Relaxed structures from a DFT study of interstitial O at the threading edge (a-type) dislocation in GaN (P63mc)

They can include metastable forms and reference structures, such as a clean host or a free molecule. Learned potentials proposed many of the starting structures, and made any amorphous part.

The defect in the dipole's cell (Ga340N340O, charge +2), relaxed in r2SCAN:
681
Lattice="27.1075 0 -0.0001 1.6682 27.6389 -0.0003 0 0 10.3674" pbc="T T T"
Ga 22.798 0.196 0.003
Ga 26.217 0.362 0.006
Ga 2.517 0.541 0.003
Ga 5.911 0.698 0
Ga 22.713 11.135 0
Ga 25.777 11.229 0.001
Ga 21.181 13.891 0.002
Ga 24.234 13.93 0.002
Ga 27.222 14.174 0.001
Ga 25.672 16.87 0.011
Ga 1.535 17.165 0.008
Ga 4.568 17.339 0.001
Ga 24.04 19.423 0.037
Ga 26.997 19.875 0.029
Ga 2.948 20.05 0.009
Ga 6.068 20.152 0.001
Ga 28.219 22.703 0.01
Ga 4.363 22.841 0.004
Ga 7.611 22.909 -0.001
Ga 22.776 25.049 0.011
Ga 26.297 25.287 0.016
Ga 2.578 25.448 0.008
Ga 5.932 25.588 0.002
Ga 25.075 22.606 0.073
O 20.419 22.522 1.846
N 18.036 8.443 1.943
N 21.162 8.374 1.945
N 24.298 8.401 1.945
N 27.409 8.525 1.944
N 14.948 8.597 1.939
N 3.337 8.749 1.935
N 11.935 8.813 1.928
N 6.162 9.157 1.886
N 9.12 9.2 1.879
N 19.647 11.19 1.937
N 22.71 11.154 1.939
N 25.762 11.252 1.94
N 16.621 11.351 1.936
N 1.654 11.476 1.938
N 13.63 11.561 1.932
N 4.588 11.787 1.92
N 10.696 11.836 1.915
N 7.637 11.932 1.912
N 21.189 13.922 1.933
N 24.213 13.961 1.934
N 18.195 14.095 1.932
N 27.193 14.205 1.941
N 15.216 14.323 1.934
N 3.055 14.475 1.936
N 12.236 14.539 1.928
N 6.099 14.636 1.929
N 9.185 14.656 1.926
N 22.683 16.638 1.912
N 19.754 16.804 1.916
N 25.637 16.913 1.948
N 16.799 17.082 1.938
N 1.505 17.187 1.948
N 13.793 17.271 1.935
N 4.552 17.355 1.941
N 7.643 17.421 1.937
N 10.737 17.392 1.935
N 24.04 19.549 1.917
N 18.479 19.82 1.928
N 15.43 19.999 1.936
N 12.339 20.118 1.941
N 6.065 20.154 1.946
N 9.208 20.174 1.943
N 17.324 22.63 1.949
N 14.083 22.793 1.949
N 19.441 0.15 1.965
N 22.787 0.143 1.972
N 16.053 0.307 1.96
N 26.2 0.307 1.968
N 2.508 0.501 1.966
N 12.658 0.505 1.961
N 5.909 0.673 1.968
N 9.27 0.678 1.967
N 17.816 2.921 1.958
N 21.128 2.868 1.959
N 24.446 2.907 1.962
N 0.716 3.052 1.962
N 14.459 3.073 1.957
N 4.136 3.251 1.966
N 11.054 3.277 1.963
N 7.598 3.456 1.978
N 19.517 5.623 1.952
N 22.769 5.61 1.954
N 16.254 5.716 1.953
N 26.044 5.679 1.956
N 2.264 5.838 1.96
N 12.944 5.886 1.955
N 5.681 6.113 1.97
N 9.532 6.163 1.966
N 21.252 19.646 1.959
N 26.984 19.891 1.962
N 2.942 20.06 1.951
N 24.872 22.439 1.965
N 28.193 22.677 1.963
N 4.358 22.825 1.959
N 7.609 22.897 1.954
N 10.847 22.885 1.951
N 22.751 24.972 1.985
N 19.3 25.188 1.966
N 26.251 25.197 1.976
N 2.564 25.407 1.967
N 15.907 25.387 1.957
N 5.926 25.562 1.963
N 9.247 25.615 1.961
N 12.56 25.552 1.958
Ga 19.462 2.017 2.588
Ga 22.791 2.013 2.591
Ga 16.101 2.156 2.587
Ga 26.167 2.152 2.594
Ga 2.467 2.34 2.596
Ga 12.712 2.35 2.589
Ga 5.896 2.531 2.597
Ga 9.296 2.539 2.594
Ga 21.139 4.717 2.588
Ga 17.863 4.771 2.586
Ga 24.421 4.755 2.589
Ga 0.638 4.888 2.591
Ga 14.554 4.914 2.585
Ga 4.029 5.086 2.595
Ga 11.172 5.118 2.59
Ga 7.588 5.32 2.631
Ga 22.739 7.449 2.59
Ga 19.577 7.464 2.589
Ga 25.897 7.516 2.591
Ga 16.437 7.556 2.587
Ga 1.911 7.66 2.592
Ga 13.345 7.709 2.586
Ga 4.936 7.876 2.591
Ga 10.345 7.92 2.585
Ga 21.169 10.202 2.591
Ga 24.266 10.229 2.593
Ga 18.085 10.276 2.589
Ga 15.051 10.437 2.585
Ga 27.334 10.358 2.592
Ga 3.231 10.586 2.587
Ga 12.062 10.65 2.58
Ga 6.148 10.95 2.583
Ga 9.146 10.983 2.579
Ga 19.642 13.003 2.591
Ga 22.712 12.962 2.596
Ga 25.776 13.068 2.595
Ga 16.632 13.182 2.585
Ga 1.658 13.309 2.591
Ga 13.652 13.4 2.581
Ga 4.622 13.596 2.588
Ga 10.68 13.643 2.583
Ga 7.647 13.727 2.584
Ga 21.168 15.703 2.601
Ga 24.259 15.741 2.601
Ga 18.181 15.907 2.585
Ga 27.221 16.027 2.603
Ga 15.223 16.159 2.584
Ga 3.083 16.296 2.595
Ga 12.227 16.361 2.584
Ga 6.116 16.45 2.589
Ga 9.182 16.47 2.586
Ga 19.722 18.557 2.612
Ga 25.652 18.723 2.629
Ga 16.858 18.918 2.583
Ga 1.48 19.014 2.609
Ga 13.838 19.101 2.584
Ga 4.534 19.18 2.596
Ga 7.642 19.246 2.589
Ga 10.755 19.217 2.586
Ga 18.837 21.625 2.576
Ga 26.67 21.687 2.641
Ga 15.638 21.824 2.58
Ga 2.779 21.882 2.602
Ga 12.432 21.949 2.584
Ga 6.006 21.983 2.591
Ga 9.223 22.005 2.587
Ga 20.946 24.262 2.569
Ga 24.585 24.285 2.629
Ga 17.53 24.464 2.579
Ga 28.034 24.502 2.608
Ga 14.184 24.629 2.584
Ga 4.288 24.657 2.596
Ga 7.598 24.733 2.591
Ga 10.884 24.723 2.587
Ga 22.776 26.897 2.594
Ga 19.372 27.042 2.584
Ga 26.204 27.051 2.601
Ga 2.516 27.244 2.598
Ga 15.972 27.23 2.586
Ga 5.91 27.405 2.594
Ga 12.594 27.4 2.588
Ga 9.256 27.463 2.591
Ga 7.654 8.446 2.711
Ga 22.86 18.305 2.674
N 21.594 20.572 2.73
Ga 23.558 21.25 2.732
N 16.106 2.173 4.55
N 21.14 4.728 4.546
N 17.868 4.782 4.544
N 24.419 4.773 4.547
N 0.632 4.913 4.548
N 14.564 4.928 4.544
N 19.58 7.465 4.536
N 22.737 7.453 4.537
N 25.889 7.519 4.536
N 16.448 7.55 4.532
N 1.893 7.654 4.53
N 13.37 7.695 4.525
N 4.905 7.853 4.52
N 10.385 7.89 4.513
N 7.66 8.151 4.505
N 21.169 10.201 4.532
N 24.269 10.227 4.533
N 18.083 10.267 4.529
N 27.34 10.347 4.532
N 15.05 10.419 4.527
N 3.24 10.569 4.526
N 12.057 10.63 4.52
N 6.165 10.906 4.501
N 9.134 10.943 4.496
N 19.638 13 4.526
N 22.718 12.966 4.531
N 25.786 13.062 4.531
N 16.625 13.168 4.525
N 1.673 13.293 4.532
N 13.641 13.38 4.524
N 4.639 13.574 4.52
N 10.668 13.621 4.515
N 7.65 13.707 4.512
N 21.176 15.713 4.521
N 24.257 15.757 4.525
N 18.187 15.907 4.522
N 27.222 16.019 4.541
N 15.221 16.142 4.527
N 3.091 16.281 4.533
N 12.221 16.345 4.525
N 6.121 16.438 4.527
N 9.18 16.458 4.524
N 22.743 18.392 4.525
N 19.785 18.599 4.505
N 16.884 18.905 4.526
N 1.461 19.004 4.548
N 13.848 19.09 4.531
N 4.528 19.173 4.54
N 7.641 19.241 4.535
N 10.757 19.211 4.533
N 18.943 21.615 4.541
N 15.679 21.817 4.545
N 6.002 21.99 4.548
N 9.227 22.009 4.544
N 12.449 21.95 4.543
N 20.994 24.202 4.531
N 17.551 24.468 4.55
N 14.197 24.64 4.549
N 10.89 24.736 4.55
N 19.462 2.028 4.553
N 22.793 2.032 4.555
N 26.167 2.183 4.554
N 2.466 2.373 4.558
N 12.716 2.374 4.553
N 5.899 2.553 4.566
N 9.297 2.558 4.564
N 4.025 5.114 4.557
N 11.18 5.14 4.553
N 7.595 5.33 4.589
N 25.599 18.722 4.555
N 23.487 21.301 4.609
N 26.623 21.702 4.578
N 2.762 21.889 4.558
N 24.589 24.301 4.578
N 28.022 24.525 4.568
N 4.282 24.677 4.558
N 7.599 24.749 4.552
N 22.781 26.903 4.564
N 19.385 27.046 4.554
N 26.206 27.081 4.562
N 15.98 27.249 4.552
N 2.514 27.275 4.559
N 5.911 27.43 4.559
N 12.598 27.418 4.554
N 9.259 27.482 4.557
Ga 21.333 19.444 5.144
Ga 19.445 0.186 5.185
Ga 22.804 0.191 5.185
Ga 16.045 0.343 5.182
Ga 26.213 0.354 5.189
Ga 2.516 0.54 5.187
Ga 12.651 0.54 5.181
Ga 5.911 0.698 5.184
Ga 9.269 0.702 5.181
Ga 17.814 2.949 5.177
Ga 21.13 2.894 5.18
Ga 24.454 2.941 5.181
Ga 0.722 3.089 5.182
Ga 14.456 3.103 5.176
Ga 4.139 3.289 5.181
Ga 11.051 3.312 5.176
Ga 7.598 3.469 5.181
Ga 19.518 5.633 5.176
Ga 22.77 5.622 5.178
Ga 16.257 5.726 5.172
Ga 26.043 5.694 5.177
Ga 2.261 5.854 5.172
Ga 12.948 5.896 5.166
Ga 5.685 6.139 5.168
Ga 9.525 6.195 5.162
Ga 18.035 8.432 5.177
Ga 21.161 8.368 5.18
Ga 24.299 8.394 5.181
Ga 27.41 8.513 5.181
Ga 14.952 8.578 5.175
Ga 3.334 8.728 5.179
Ga 11.944 8.788 5.172
Ga 6.2 9.1 5.157
Ga 9.095 9.143 5.151
Ga 22.713 11.137 5.185
Ga 19.64 11.17 5.182
Ga 25.776 11.232 5.185
Ga 16.608 11.325 5.177
Ga 1.671 11.451 5.181
Ga 13.618 11.533 5.173
Ga 4.614 11.756 5.173
Ga 10.677 11.806 5.168
Ga 7.641 11.905 5.168
Ga 21.183 13.895 5.187
Ga 24.233 13.939 5.192
Ga 18.175 14.066 5.181
Ga 27.22 14.178 5.188
Ga 15.194 14.291 5.175
Ga 3.083 14.448 5.182
Ga 12.216 14.513 5.175
Ga 6.112 14.617 5.177
Ga 9.179 14.637 5.174
Ga 22.707 16.599 5.2
Ga 19.737 16.77 5.198
Ga 25.663 16.895 5.206
Ga 16.775 17.048 5.178
Ga 1.53 17.164 5.194
Ga 13.776 17.248 5.179
Ga 4.566 17.339 5.186
Ga 7.645 17.41 5.18
Ga 10.728 17.377 5.178
Ga 18.451 19.788 5.195
Ga 26.987 19.882 5.208
Ga 15.423 19.98 5.183
Ga 2.944 20.054 5.196
Ga 12.334 20.111 5.18
Ga 6.066 20.152 5.186
Ga 9.206 20.171 5.181
Ga 17.332 22.649 5.189
Ga 28.193 22.696 5.209
Ga 4.36 22.841 5.19
Ga 14.087 22.804 5.181
Ga 7.611 22.909 5.184
Ga 10.848 22.896 5.181
Ga 22.818 25.042 5.198
Ga 19.283 25.226 5.184
Ga 26.272 25.249 5.206
Ga 2.573 25.445 5.193
Ga 15.897 25.42 5.182
Ga 5.931 25.588 5.186
Ga 9.247 25.636 5.183
Ga 12.556 25.575 5.181
Ga 24.065 19.617 5.291
Ga 20.544 22.497 5.252
Ga 24.857 22.469 5.29
N 21.331 19.528 7.042
N 16.062 0.295 7.145
N 2.51 0.503 7.15
N 12.662 0.5 7.145
N 17.816 2.921 7.142
N 21.127 2.871 7.143
N 24.449 2.914 7.145
N 0.719 3.057 7.145
N 14.461 3.068 7.141
N 4.137 3.252 7.15
N 11.056 3.275 7.147
N 19.516 5.624 7.136
N 22.769 5.612 7.137
N 16.254 5.716 7.136
N 26.045 5.682 7.14
N 2.265 5.841 7.143
N 12.945 5.885 7.139
N 18.035 8.444 7.126
N 21.161 8.376 7.128
N 24.298 8.402 7.129
N 27.41 8.527 7.128
N 14.948 8.597 7.123
N 3.337 8.751 7.119
N 11.935 8.812 7.112
N 6.162 9.158 7.07
N 9.12 9.199 7.063
N 19.646 11.19 7.121
N 22.71 11.156 7.124
N 25.764 11.253 7.124
N 16.621 11.352 7.121
N 1.653 11.48 7.122
N 13.63 11.56 7.115
N 4.588 11.788 7.104
N 10.696 11.836 7.098
N 7.637 11.932 7.095
N 21.185 13.919 7.115
N 24.219 13.964 7.121
N 18.195 14.102 7.119
N 27.191 14.216 7.128
N 15.214 14.321 7.118
N 3.056 14.477 7.12
N 12.235 14.539 7.112
N 6.099 14.637 7.113
N 9.185 14.656 7.11
N 22.697 16.605 7.103
N 19.753 16.826 7.123
N 25.626 16.947 7.141
N 16.793 17.08 7.119
N 1.506 17.193 7.132
N 13.792 17.271 7.119
N 4.552 17.355 7.125
N 7.643 17.421 7.121
N 10.737 17.392 7.119
N 18.452 19.815 7.122
N 26.968 19.9 7.143
N 15.43 19.995 7.123
N 2.934 20.058 7.137
N 12.339 20.118 7.124
N 6.062 20.154 7.131
N 9.207 20.174 7.127
N 20.794 22.353 7.143
N 17.388 22.615 7.138
N 4.355 22.823 7.145
N 14.103 22.788 7.136
N 7.61 22.896 7.139
N 10.853 22.884 7.136
N 19.335 25.151 7.146
N 15.92 25.377 7.143
N 12.566 25.549 7.143
N 5.927 25.561 7.147
N 9.248 25.614 7.145
N 19.446 0.151 7.152
N 22.794 0.16 7.153
N 26.207 0.32 7.151
N 5.91 0.673 7.152
N 9.272 0.676 7.151
N 7.599 3.456 7.162
N 5.682 6.114 7.154
N 9.533 6.162 7.15
N 23.968 19.678 7.207
N 24.876 22.474 7.196
N 28.185 22.673 7.162
N 22.785 25.01 7.168
N 26.269 25.229 7.168
N 2.567 25.41 7.153
Ga 22.719 18.368 7.721
Ga 22.351 21.094 7.744
Ga 19.462 2.016 7.772
Ga 22.793 2.02 7.774
Ga 16.106 2.149 7.771
Ga 26.17 2.159 7.776
Ga 2.468 2.342 7.779
Ga 12.714 2.347 7.773
Ga 5.897 2.53 7.78
Ga 9.297 2.538 7.778
Ga 21.139 4.719 7.772
Ga 17.863 4.77 7.77
Ga 24.422 4.759 7.773
Ga 0.639 4.891 7.774
Ga 14.556 4.911 7.768
Ga 4.03 5.086 7.779
Ga 11.173 5.116 7.773
Ga 7.589 5.32 7.815
Ga 19.576 7.465 7.772
Ga 22.738 7.451 7.774
Ga 25.897 7.518 7.775
Ga 16.436 7.555 7.771
Ga 1.911 7.662 7.776
Ga 13.345 7.709 7.77
Ga 4.936 7.877 7.775
Ga 10.345 7.919 7.769
Ga 21.169 10.204 7.774
Ga 24.267 10.231 7.776
Ga 18.084 10.276 7.772
Ga 15.052 10.438 7.769
Ga 27.335 10.36 7.775
Ga 3.23 10.589 7.77
Ga 12.061 10.649 7.764
Ga 6.148 10.95 7.766
Ga 9.146 10.983 7.763
Ga 19.641 13.004 7.774
Ga 22.715 12.968 7.776
Ga 25.777 13.072 7.777
Ga 16.634 13.186 7.769
Ga 1.655 13.317 7.773
Ga 13.651 13.4 7.765
Ga 4.622 13.597 7.771
Ga 10.679 13.643 7.766
Ga 7.647 13.727 7.768
Ga 21.17 15.707 7.777
Ga 24.258 15.76 7.783
Ga 18.188 15.924 7.771
Ga 27.207 16.051 7.777
Ga 15.223 16.159 7.767
Ga 3.079 16.3 7.777
Ga 12.227 16.361 7.768
Ga 6.115 16.451 7.773
Ga 9.182 16.47 7.769
Ga 19.809 18.643 7.757
Ga 25.56 18.797 7.785
Ga 16.866 18.914 7.772
Ga 1.451 19.026 7.783
Ga 13.839 19.102 7.769
Ga 4.527 19.181 7.777
Ga 7.64 19.246 7.772
Ga 10.755 19.218 7.77
Ga 18.94 21.597 7.77
Ga 26.559 21.716 7.752
Ga 15.671 21.816 7.766
Ga 2.762 21.883 7.774
Ga 12.442 21.947 7.768
Ga 6.004 21.983 7.773
Ga 9.226 22.004 7.77
Ga 21.025 24.23 7.77
Ga 24.603 24.244 7.773
Ga 17.553 24.452 7.77
Ga 28.025 24.502 7.775
Ga 14.192 24.625 7.77
Ga 4.285 24.656 7.776
Ga 7.599 24.733 7.774
Ga 10.887 24.722 7.771
Ga 22.792 26.902 7.774
Ga 19.388 27.021 7.769
Ga 26.21 27.063 7.774
Ga 2.516 27.245 7.778
Ga 15.979 27.222 7.771
Ga 5.91 27.405 7.777
Ga 12.597 27.397 7.772
Ga 9.257 27.462 7.775
Ga 7.654 8.446 7.895
N 19.462 2.029 9.737
N 22.793 2.036 9.74
N 16.106 2.172 9.733
N 26.168 2.187 9.738
N 2.466 2.374 9.741
N 12.716 2.374 9.737
N 5.899 2.553 9.749
N 9.297 2.558 9.748
N 21.14 4.729 9.73
N 17.867 4.782 9.728
N 24.419 4.774 9.731
N 0.632 4.914 9.732
N 14.564 4.928 9.728
N 4.025 5.114 9.741
N 11.18 5.139 9.737
N 19.58 7.465 9.719
N 22.737 7.454 9.721
N 25.89 7.519 9.719
N 16.448 7.55 9.715
N 1.894 7.654 9.714
N 13.37 7.695 9.709
N 4.906 7.853 9.703
N 10.385 7.89 9.697
N 7.66 8.151 9.688
N 21.168 10.201 9.716
N 24.269 10.226 9.717
N 18.082 10.267 9.713
N 27.341 10.346 9.715
N 15.05 10.42 9.71
N 3.241 10.569 9.709
N 12.058 10.631 9.704
N 6.166 10.906 9.685
N 9.135 10.942 9.679
N 19.636 12.997 9.71
N 22.717 12.963 9.713
N 25.79 13.059 9.715
N 16.627 13.171 9.709
N 1.675 13.293 9.714
N 13.641 13.38 9.708
N 4.64 13.574 9.704
N 10.669 13.621 9.698
N 7.651 13.707 9.696
N 21.172 15.702 9.704
N 24.263 15.747 9.716
N 18.193 15.916 9.708
N 27.231 16.019 9.719
N 15.223 16.142 9.711
N 3.093 16.282 9.717
N 12.223 16.345 9.708
N 6.122 16.438 9.71
N 9.181 16.458 9.708
N 22.708 18.35 9.661
N 19.836 18.635 9.709
N 25.622 18.729 9.723
N 16.892 18.901 9.716
N 1.46 19.008 9.731
N 13.851 19.091 9.716
N 4.53 19.172 9.723
N 7.642 19.241 9.719
N 10.759 19.211 9.717
N 22.2 21.209 9.72
N 18.952 21.614 9.731
N 26.603 21.688 9.75
N 15.687 21.819 9.727
N 2.76 21.884 9.739
N 6.001 21.989 9.731
N 9.228 22.009 9.727
N 12.451 21.95 9.726
N 17.559 24.47 9.736
N 28.02 24.525 9.749
N 14.199 24.64 9.733
N 4.282 24.677 9.741
N 7.599 24.749 9.736
N 10.891 24.736 9.733
N 19.383 27.044 9.736
N 26.204 27.095 9.745
N 15.981 27.248 9.735
N 2.514 27.276 9.743
N 5.911 27.43 9.742
N 12.598 27.418 9.738
N 9.259 27.482 9.74
N 7.595 5.33 9.773
N 20.995 24.245 9.75
N 24.573 24.3 9.766
N 22.788 26.908 9.751
Ga 21.389 19.558 10.241
Ga 12.948 5.896 10.349
Ga 9.525 6.195 10.346
Ga 6.201 9.1 10.341
Ga 9.095 9.143 10.335
Ga 20.729 22.398 10.287
Ga 19.44 0.186 10.362
Ga 16.049 0.34 10.361
Ga 12.652 0.539 10.363
Ga 9.269 0.701 10.365
Ga 17.813 2.949 10.361
Ga 21.129 2.895 10.363
Ga 24.453 2.943 10.365
Ga 0.723 3.091 10.366
Ga 14.456 3.102 10.359
Ga 4.139 3.289 10.365
Ga 11.052 3.312 10.36
Ga 7.598 3.469 10.364
Ga 19.518 5.634 10.36
Ga 22.77 5.622 10.361
Ga 16.256 5.726 10.355
Ga 26.044 5.694 10.36
Ga 2.261 5.854 10.356
Ga 5.685 6.139 10.351
Ga 18.034 8.432 10.361
Ga 21.161 8.368 10.363
Ga 24.299 8.393 10.364
Ga 27.41 8.512 10.365
Ga 14.952 8.579 10.359
Ga 3.334 8.728 10.363
Ga 11.945 8.788 10.356
Ga 19.639 11.169 10.365
Ga 16.609 11.327 10.36
Ga 1.672 11.45 10.363
Ga 13.618 11.533 10.357
Ga 4.615 11.756 10.357
Ga 10.677 11.806 10.352
Ga 7.641 11.905 10.352
Ga 18.179 14.073 10.36
Ga 15.195 14.291 10.359
Ga 3.084 14.448 10.365
Ga 12.217 14.513 10.358
Ga 6.113 14.617 10.361
Ga 9.18 14.637 10.358
Ga 22.701 16.589 10.356
Ga 19.749 16.796 10.35
Ga 16.778 17.049 10.362
Ga 13.778 17.248 10.361
Ga 7.647 17.41 10.364
Ga 10.73 17.377 10.362
Ga 18.465 19.8 10.351
Ga 15.43 19.983 10.36
Ga 12.337 20.111 10.363
Ga 9.207 20.171 10.365
Ga 17.365 22.641 10.354
Ga 14.093 22.803 10.36
Ga 10.85 22.895 10.363
Ga 19.306 25.21 10.363
Ga 15.904 25.417 10.362
Ga 9.247 25.636 10.366
Ga 12.557 25.575 10.364
